crystal; space group; system; method; result
MnFe3; P4/mmm; +2% biaxial strain in the (110) plane, other dimensions held; DFT (LDA); "density of electronic states g(E) within roughly 0.2 eV on either side of the Fermi level 1.331 states/eV per atom; ⟨vF⟩ 2.289 10⁵ m/s; degree of spin polarisation around EF 49.78 %; maximum local spin moment 2.143 μB"
alpha-tantalum; -; -; DFT-PBEsol; "density of electronic states g(E) within roughly 0.2 eV on either side of the Fermi level 1.309 states/eV per atom; ⟨vF⟩ 6.094 10⁵ m/s"
PtNi₃Si₄; Pm, #6; ε_[010] = +1.5%, uniaxial; DFT-r2SCAN; density of electronic states g(E) within roughly 0.2 eV on either side of the Fermi level 0.268 states/eV per atom
ordered Cu₃Sn₀.₅Ge₀.₅; Pmm2, #25; +1.6% uniaxial deformation along [010], cell otherwise fixed; DFT-PBE; "density of electronic states g(E) within roughly 0.2 eV on either side of the Fermi level 0.268 states/eV per atom; ΔE vs. the undeformed cell 1.370 meV per atom; σ (uniaxial, tension positive) 2.098 GPa"
Ga₂NSb; P4̄m2, #115; -; DFT-PBE; "density of electronic states g(E) within roughly 0.2 eV on either side of the Fermi level 0.468 states/eV per atom; ⟨vF⟩ 6.370 10⁵ m/s"
HfVS₂Se₂; -; 2D slab; AM05; "density of electronic states g(E) within roughly 0.2 eV on either side of the Fermi level 0.479 states/eV per atom; degree of spin polarisation around EF 74.99 %; maximum local spin moment 1.043 μB"
TiTaO₄; Cmmm, #65; -; DFT-PBE; "density of electronic states g(E) within roughly 0.2 eV on either side of the Fermi level 0.536 states/eV per atom; degree of spin polarisation around EF 41.29 %; maximum local spin moment 0.347 μB"
CdSiN₂; P6̄m2, #187; lattice fixed to that of HgSiN₂; r²SCAN+D3(BJ); "density of electronic states g(E) within roughly 0.2 eV on either side of the Fermi level 0.472 states/eV per atom; ⟨vF⟩ 3.818 10⁵ m/s"
Fe₂BSb; P2₁, #4; ε_biax = +0.75% in the (001) plane; DFT-r2SCAN; "density of electronic states g(E) within roughly 0.2 eV on either side of the Fermi level 0.440 states/eV per atom; degree of spin polarisation around EF -42.89 %; maximum local spin moment 2.643 μB"
TaNbN; P3m1, #156; lattice fixed to that of TaNbC; DFT (LDA); "density of electronic states g(E) within roughly 0.2 eV on either side of the Fermi level 0.407 states/eV per atom; ⟨vF⟩ 6.128 10⁵ m/s"
TaNbAsBi; Imm2, #44; pressure: 7.5 GPa; DFT-PBE; "density of electronic states g(E) within roughly 0.2 eV on either side of the Fermi level 0.259 states/eV per atom; ⟨vF⟩ 4.132 10⁵ m/s"
Ba₂ZrFeO₆; Fm3̄m, #225; pressure: 12 GPa; DFT-r2SCAN; "density of electronic states g(E) within roughly 0.2 eV on either side of the Fermi level 0.376 states/eV per atom; degree of spin polarisation around EF -99.99 %; maximum local spin moment 1.728 μB"
fcc aluminum; -; -; DFT-r2SCAN; "density of electronic states g(E) within roughly 0.2 eV on either side of the Fermi level 0.356 states/eV per atom; ⟨vF⟩ 15.29 10⁵ m/s"
VMoC₂; R3̄m, #166; -; RPBE; "density of electronic states g(E) within roughly 0.2 eV on either side of the Fermi level 0.561 states/eV per atom; ⟨vF⟩ 5.105 10⁵ m/s"
Ti₂NbN₃; P3̄m1, #164; lattice fixed to that of Zr₂NbN₃; DFT-PBE; density of electronic states g(E) within roughly 0.2 eV on either side of the Fermi level 0.563 states/eV per atom
Pb₂HfRuO₆; Fm3̄m, #225; -; DFT-PBEsol; "density of electronic states g(E) within roughly 0.2 eV on either side of the Fermi level 0.303 states/eV per atom; degree of spin polarisation around EF -76.87 %; maximum local spin moment 1.357 μB"
rock-salt iron mononitride; -; lattice fixed to that of VN; WC; "density of electronic states g(E) within roughly 0.2 eV on either side of the Fermi level 1.157 states/eV per atom; ⟨vF⟩ 3.305 10⁵ m/s; degree of spin polarisation around EF -49.30 %; maximum local spin moment 2.197 μB"
PdNiSi₂; Pmn2₁, #31; +3% uniaxial deformation along [001], cell otherwise fixed; DFT-PBEsol; density of electronic states g(E) within roughly 0.2 eV on either side of the Fermi level 0.273 states/eV per atom
TaSSe; P6̄m2, #187; -; DFT (LDA); density of electronic states g(E) within roughly 0.2 eV on either side of the Fermi level 0.797 states/eV per atom
LaRhGe3; I4mm; -; optB88-vdW; density of electronic states g(E) within roughly 0.2 eV on either side of the Fermi level 0.333 states/eV per atom
ordered NiGe₀.₂₅Si₀.₇₅; Pm, #6; -; DFT-r2SCAN; density of electronic states g(E) within roughly 0.2 eV on either side of the Fermi level 0.283 states/eV per atom
RhCu; Pm3̄m, #221; -; DFT-PBE; "density of electronic states g(E) within roughly 0.2 eV on either side of the Fermi level 1.260 states/eV per atom; ⟨vF⟩ 3.248 10⁵ m/s; degree of spin polarisation around EF -31.96 %; polycrystalline shear modulus in the Voigt-Reuss-Hill approximation 46.28 GPa; Young's modulus (Voigt–Reuss–Hill average) 128.1 GPa; maximum local spin moment 0.807 μB"
BiSbTe₃; R3m, #160; pressure: 8 GPa; DFT-r2SCAN; density of electronic states g(E) within roughly 0.2 eV on either side of the Fermi level 0.476 states/eV per atom
Ba₂SnRuO₆; P4/mmm, #123; -; DFT-PBE; "density of electronic states g(E) within roughly 0.2 eV on either side of the Fermi level 0.309 states/eV per atom; degree of spin polarisation around EF -64.79 %; maximum local spin moment 1.514 μB"